DFT results

amorphous SiO$_2$ surface with an OH density of 4.1 nm⁻², reaction [CHO2]* + Ru(tmm)(CO)3 → [CHO2]Ru(tmm)(CO)2* + CO (Ru(tmm)(CO)3 = tricarbonyl(trimethylenemethane)ruthenium) at a full inhibitor layer of HCOOH (bound by HCOOH + OH* → CHO2* + H2O; 4.1 per nm²), less one molecule per cell,, 10 Pa gas pressure, 1.45 nm² cell by transition-state theory on rev-vdW-DF2//r²SCAN+rVV10 (remark: not checked against measurements; an unconfirmed saddle; one patch of a glass that a learned potential made; the slab has a lower form; with estimated vibrations) → Arrhenius activation energy at 250 °C, relative to the adsorbed state 1.68 eV, common logarithm of the forward reaction rate coefficient (per second, from the adsorbed state) at 250 °C -4.2, log10 of the backward rate constant (s⁻¹) at 250 °C 8.2, lg of the reactive collision probability at the surface at 250 °C -18.4
bare TiN(100) slab, reaction [C4H7O]* + RuCp2 → C5H5* + [C4H7O]Ru(C5H5)* (RuCp2 = bis(cyclopentadienyl)ruthenium) at a full inhibitor layer of butanal (bound by butanal → C4H7O* + ½ H2; 5.6 per nm²), less one molecule per cell,, 10 Pa gas pressure, 1.78 nm² cell by transition-state theory on r²SCAN+rVV10 (remark: not checked against measurements; from a constrained structure, not a true saddle; the constraint may raise the top; with estimated vibrations) → Arrhenius activation energy at 250 °C, relative to the adsorbed state 3.40 eV, log10 of the pre-exponential factor for the reaction from the adsorbed state in s⁻¹ at 250 °C 12.8, common logarithm of the forward reaction rate coefficient (per second, from the adsorbed state) at 250 °C -20.0, log10 of the backward rate constant (s⁻¹) at 250 °C -0.8, log10(r$_{fwd}$ / s⁻¹) per site at 250 °C, reverse reaction neglected -27.0
pristine Ru(0001), reaction [CHO2]* + HfCl4 → Cl* + [CHO2]HfCl3* at a full inhibitor layer of HCOOH (bound by HCOOH → CHO2* + ½ H2; 7.6 per nm²), 10 Pa gas pressure, 1.57 nm² cell by transition-state theory on optB88-vdW//r²SCAN+rVV10 (remark: not checked against measurements; from a constrained structure, not a true saddle; the top may be a constrained point on the way into the layer; with estimated vibrations) → Arrhenius activation energy at 250 °C, relative to the adsorbed state 0.44 eV, common logarithm of the forward reaction rate coefficient (per second, from the adsorbed state) at 250 °C 8.9, log10 of the backward rate constant (s⁻¹) at 250 °C 5.7, log10(r$_{fwd}$ / s⁻¹) per site at 250 °C, reverse reaction neglected 3.0
bare W(110), reaction [C5H7O2]* + WCl5 → Cl* + [C5H7O2]WCl4* at a full inhibitor layer of acetylacetone (enol) (bound by Hacac → C5H7O2* + ½ H2; 2.7 per nm²), 1.48 nm² cell, gas at 10 Pa by transition-state theory on optB88-vdW//r²SCAN+rVV10 (remark: not checked against measurements; from a constrained structure, not a true saddle; the adsorbed precursor is ionized, so this holds only at about one per cell; the top may be a constrained point on the way into the layer; with estimated vibrations) → Arrhenius activation energy at 400 °C, relative to the adsorbed state 1.23 eV, common logarithm of the forward reaction rate coefficient (per second, from the adsorbed state) at 400 °C 3.4, log10(r$_{fwd}$ / s⁻¹) per site at 400 °C, reverse reaction neglected -4.7
amorphous Al$_2$O$_3$ surface with an OH density of 7.2 nm⁻², reaction O-H* + Ru(EtCp)2 → O-Ru(EtCp)* + EtCpH (Ru(EtCp)2 = bis(ethylcyclopentadienyl)ruthenium) at a full inhibitor layer of (dimethylamino)trimethylsilane (bound by SiMe3(NMe2) + H* → SiC3H9* + C2H7N; 2.7 per nm²), less one molecule per cell,, 10 Pa gas pressure, 1.11 nm² cell by transition-state theory on ωB97M-V//r²SCAN+rVV10 (remark: not checked against measurements; an unconfirmed saddle; one patch of a glass that a learned potential made; the slab has a lower form; with estimated vibrations) → Arrhenius activation energy at 250 °C, relative to the adsorbed state 3.19 eV, common logarithm of the forward reaction rate coefficient (per second, from the adsorbed state) at 250 °C -18.8, log10 of the backward rate constant (s⁻¹) at 250 °C -0.3, lg of the reactive collision probability at the surface at 250 °C -27.8
pristine Mo(110), reaction MoCl5 → MoCl4* + Cl* at a full inhibitor layer of pyrrole (bound by pyrrole → C4H4N* + ½ H2; 4.6 per nm²), 10 Pa gas pressure, 1.54 nm² cell by transition-state theory on r²SCAN+rVV10 (remark: not checked against measurements; each molecule is taken to wait as the bound ion; from a constrained structure, not a true saddle; the adsorbed precursor is ionized, so this holds only at about one per cell; the inhibitors move aside, over an unknown barrier; the top may be a constrained point on the way into the layer; with estimated vibrations) → Arrhenius activation energy at 400 °C, relative to the adsorbed state 1.48 eV, log10 of the pre-exponential factor for the reaction from the adsorbed state in s⁻¹ at 400 °C 12.4, common logarithm of the forward reaction rate coefficient (per second, from the adsorbed state) at 400 °C 1.3, log10(r$_{fwd}$ / s⁻¹) per site at 400 °C, reverse reaction neglected 1.3
amorphous Si3N4 with 4.3 NH2 and 4.3 NH per nm², reaction MoF6 → MoF5* + F* at a full inhibitor layer of acetic acid (bound by AcOH + NH2* → C2H3O2* + NH3; 4.3 per nm²), less one molecule per cell,, 1.16 nm² cell, gas at 10 Pa by transition-state theory on rev-vdW-DF2//r²SCAN+rVV10 (remark: not checked against measurements; its edge-sharing tetrahedra may be unusually reactive; one patch of a glass that a learned potential made; the slab has a lower form; with estimated vibrations) → Arrhenius activation energy at 400 °C, relative to the adsorbed state 0.59 eV, common logarithm of the forward reaction rate coefficient (per second, from the adsorbed state) at 400 °C 8.4, log10 of the backward rate constant (s⁻¹) at 400 °C 5.9, log10(r$_{fwd}$ / s⁻¹) per site at 400 °C, reverse reaction neglected -0.9
bare Cu(111), reaction [C6H6N]* + SiH2I2 → I* + [C6H6N]SiH2I at a full inhibitor layer of aniline (bound by aniline → C6H6N* + ½ H2; 5.4 per nm²), less one molecule per cell,, 1.48 nm² cell, gas at 10 Pa by transition-state theory on r²SCAN+rVV10 (remark: not checked against measurements; from a constrained structure, not a true saddle; the top may be a constrained point on the way into the layer; with estimated vibrations) → Arrhenius activation energy at 400 °C, relative to the adsorbed state 0.82 eV, log10 of the pre-exponential factor for the reaction from the adsorbed state in s⁻¹ at 400 °C 14.2, common logarithm of the forward reaction rate coefficient (per second, from the adsorbed state) at 400 °C 8.0, log10 of the backward rate constant (s⁻¹) at 400 °C -6.2, lg of the reactive collision probability at the surface at 400 °C -7.2
bare Co(0001), reaction Ru(tmm)(CO)3 → Ru(tmm)(CO)2* + CO* (Ru(tmm)(CO)3 = tricarbonyl(trimethylenemethane)ruthenium) at a full inhibitor layer of acetylacetone (enol) (bound by Hacac → C5H7O2* + ½ H2; 2.7 per nm²), 1.47 nm² cell, gas at 10 Pa by transition-state theory on r²SCAN+rVV10 (remark: not checked against measurements; from a constrained structure, not a true saddle; the inhibitors move aside, over an unknown barrier; with estimated vibrations) → Arrhenius activation energy at 250 °C, relative to the adsorbed state 1.67 eV, log10 of the pre-exponential factor for the reaction from the adsorbed state in s⁻¹ at 250 °C 12.5, common logarithm of the forward reaction rate coefficient (per second, from the adsorbed state) at 250 °C -3.6, log10 of the backward rate constant (s⁻¹) at 250 °C 0.0, log10(r$_{fwd}$ / s⁻¹) per site at 250 °C, reverse reaction neglected -12.9
amorphous HfO$_2$ surface with an OH density of 6.7 nm⁻², reaction Ru(tmm)(CO)3 → Ru(tmm)(CO)2* + CO (Ru(tmm)(CO)3 = tricarbonyl(trimethylenemethane)ruthenium), 10 Pa gas pressure, 1.19 nm² cell by transition-state theory on r²SCAN+rVV10 (remark: this method missed its lab check on sticking probabilities; one patch of a glass that a learned potential made; with estimated vibrations) → Arrhenius activation energy at 250 °C, relative to the adsorbed state 1.55 eV, log10 of the pre-exponential factor for the reaction from the adsorbed state in s⁻¹ at 250 °C 12.7, common logarithm of the forward reaction rate coefficient (per second, from the adsorbed state) at 250 °C -2.3, log10 of the backward rate constant (s⁻¹) at 250 °C 8.6, lg of the reactive collision probability at the surface at 250 °C -12.1
amorphous Ta2O5 with 4.7 OH per nm², reaction O-H* + Ru(tmm)(CO)3 → O-Ru(CO)3(tmm·H)* (Ru(tmm)(CO)3 = tricarbonyl(trimethylenemethane)ruthenium) at a full inhibitor layer of acetylacetone (enol) (bound by Hacac + OH* → C5H7O2* + H2O; 3.1 per nm²), less one molecule per cell,, 1.27 nm² cell, gas at 10 Pa by transition-state theory on rev-vdW-DF2//r²SCAN+rVV10 (remark: not checked against measurements; one patch of a glass that a learned potential made; the slab has a lower form; with estimated vibrations) → Arrhenius activation energy at 250 °C, relative to the adsorbed state 1.18 eV, common logarithm of the forward reaction rate coefficient (per second, from the adsorbed state) at 250 °C 0.7, log10 of the backward rate constant (s⁻¹) at 250 °C 6.1, log10(r$_{fwd}$ / s⁻¹) per site at 250 °C, reverse reaction neglected -6.3